Calculated properties

At the r2SCAN level, Sc2RhGa3 (Fmmm, orthorhombic) shows an Im ε_inter at ħω = 0.5 eV of 46, an Im ε_inter at ħω = 0.75 eV of 33, an Im ε_inter at ħω = 1 eV of 25, an Im ε_inter at ħω = 1.25 eV of 25, an Im ε_inter at ħω = 1.5 eV of 26 and an Im ε_inter at ħω = 2 eV of 20.
According to r2SCAN, SrYB12 (Fm-3m, cubic) has an Im ε_inter at ħω = 0.5 eV of 9.0, an Im ε_inter at ħω = 0.75 eV of 18, an Im ε_inter at ħω = 1 eV of 4.6, an Im ε_inter at ħω = 1.25 eV of 1.9, an Im ε_inter at ħω = 1.5 eV of 1.1 and an Im ε_inter at ħω = 2 eV of 0.88.
At the r2SCAN level, Cs2In7Bi (P-4m2) shows an Im ε_inter at ħω = 3 eV of 14 and an Im ε_inter at ħω = 5 eV of 3.6.
According to r2SCAN, Ag4BiP10 (R3m, rhombohedral) has an Im ε_inter at ħω = 0.5 eV of 2.9, an Im ε_inter at ħω = 0.75 eV of 10, an Im ε_inter at ħω = 1 eV of 9.0, an Im ε_inter at ħω = 1.25 eV of 5.2, an Im ε_inter at ħω = 1.5 eV of 8.3 and an Im ε_inter at ħω = 2 eV of 7.5.
At the r2SCAN level, ScZr2Au6 (C2/m, monoclinic) shows an Im ε_inter at ħω = 3 eV of 12 and an Im ε_inter at ħω = 5 eV of 14.
According to r2SCAN, Y2Ir7B3 (P6/mmm, hexagonal) has an Im ε_inter at ħω = 3 eV of 22 and an Im ε_inter at ħω = 5 eV of 9.0.
According to r2SCAN, SrIrPdGe2 (I-4m2, tetragonal) has an Im ε_inter at ħω = 0.5 eV of 61, an Im ε_inter at ħω = 0.75 eV of 36, an Im ε_inter at ħω = 1 eV of 21, an Im ε_inter at ħω = 1.25 eV of 18, an Im ε_inter at ħω = 1.5 eV of 12 and an Im ε_inter at ħω = 2 eV of 12.
At the r2SCAN level, ScZrCoRh (F-43m, cubic) shows an Im ε_inter at ħω = 0.5 eV of 67, an Im ε_inter at ħω = 0.75 eV of 28, an Im ε_inter at ħω = 1 eV of 21, an Im ε_inter at ħω = 1.25 eV of 18, an Im ε_inter at ħω = 1.5 eV of 15 and an Im ε_inter at ħω = 2 eV of 20.
At the r2SCAN level, NiPdTe2 (P-1, triclinic) shows an Im ε_inter at ħω = 3 eV of 6.2 and an Im ε_inter at ħω = 5 eV of 7.3.
At the r2SCAN+rVV10 level, Ba2SrPd4Bi3 (P-4m2, tetragonal) shows an Im ε_inter at ħω = 3 eV of 9.7 and an Im ε_inter at ħω = 5 eV of 6.8.
According to r2SCAN, Sr5AuZn2 (I4/mcm, tetragonal) has an Im ε_inter at ħω = 0.5 eV of 54, an Im ε_inter at ħω = 0.75 eV of 45, an Im ε_inter at ħω = 1 eV of 36, an Im ε_inter at ħω = 1.25 eV of 28, an Im ε_inter at ħω = 1.5 eV of 19 and an Im ε_inter at ħω = 2 eV of 9.7.
According to r2SCAN, LaPdGa2Al (I-4m2, tetragonal) has an Im ε_inter at ħω = 3 eV of 12 and an Im ε_inter at ħω = 5 eV of 9.8.
At the r2SCAN level, LaMgAg2Au4 (R-3m, rhombohedral) shows an Im ε_inter at ħω = 3 eV of 6.7 and an Im ε_inter at ħω = 5 eV of 5.5.
According to r2SCAN, Ca2MgAu4Zn3 (P-4m2) has an Im ε_inter at ħω = 0.5 eV of 118, an Im ε_inter at ħω = 0.75 eV of 72, an Im ε_inter at ħω = 1 eV of 46, an Im ε_inter at ħω = 1.25 eV of 31, an Im ε_inter at ħω = 1.5 eV of 18 and an Im ε_inter at ħω = 2 eV of 8.8.
According to r2SCAN, Mg3Ga2Al (Ibam, orthorhombic) has an Im ε_inter at ħω = 3 eV of 14 and an Im ε_inter at ħω = 5 eV of 2.7.
According to r2SCAN, Ca4Sn5Ge2 (P2/m, monoclinic) has an Im ε_inter at ħω = 0.5 eV of 88, an Im ε_inter at ħω = 0.75 eV of 55, an Im ε_inter at ħω = 1 eV of 39, an Im ε_inter at ħω = 1.25 eV of 28, an Im ε_inter at ħω = 1.5 eV of 23 and an Im ε_inter at ħω = 2 eV of 15.
According to r2SCAN, Sc5Sb4S (I4/mmm) has an Im ε_inter at ħω = 0.5 eV of 25, an Im ε_inter at ħω = 0.75 eV of 14, an Im ε_inter at ħω = 1 eV of 13, an Im ε_inter at ħω = 1.25 eV of 11, an Im ε_inter at ħω = 1.5 eV of 12 and an Im ε_inter at ħω = 2 eV of 14.
According to r2SCAN+rVV10, AuSb4Te7 (P-3m1, trigonal) has an Im ε_inter at ħω = 0.5 eV of 32, an Im ε_inter at ħω = 0.75 eV of 32, an Im ε_inter at ħω = 1 eV of 29, an Im ε_inter at ħω = 1.25 eV of 41, an Im ε_inter at ħω = 1.5 eV of 53 and an Im ε_inter at ħω = 2 eV of 44.
According to r2SCAN, NbW2 (I4/mmm, tetragonal) has an Im ε_inter at ħω = 0.5 eV of 53, an Im ε_inter at ħω = 0.75 eV of 49, an Im ε_inter at ħω = 1 eV of 38, an Im ε_inter at ħω = 1.25 eV of 33, an Im ε_inter at ħω = 1.5 eV of 30 and an Im ε_inter at ħω = 2 eV of 23.
According to r2SCAN, Sr2Pd4Ga3Al (P-4m2) has an Im ε_inter at ħω = 3 eV of 4.9 and an Im ε_inter at ħω = 5 eV of 4.4.
According to r2SCAN, TaVB3 (Cmcm, orthorhombic) has an Im ε_inter at ħω = 3 eV of 14 and an Im ε_inter at ħω = 5 eV of 10.
At the r2SCAN level, Ga4Sn (C2/m, monoclinic) shows an Im ε_inter at ħω = 3 eV of 15 and an Im ε_inter at ħω = 5 eV of 3.3.
According to r2SCAN, Rh4Ir4Pt (I4/mmm, tetragonal) has an Im ε_inter at ħω = 0.5 eV of 186, an Im ε_inter at ħω = 0.75 eV of 97, an Im ε_inter at ħω = 1 eV of 65, an Im ε_inter at ħω = 1.25 eV of 53, an Im ε_inter at ħω = 1.5 eV of 46 and an Im ε_inter at ħω = 2 eV of 35.
At the r2SCAN level, Ba2Pd4InSb3 (P-4m2, tetragonal) shows an Im ε_inter at ħω = 0.5 eV of 63, an Im ε_inter at ħω = 0.75 eV of 36, an Im ε_inter at ħω = 1 eV of 22, an Im ε_inter at ħω = 1.25 eV of 18, an Im ε_inter at ħω = 1.5 eV of 16 and an Im ε_inter at ħω = 2 eV of 8.8.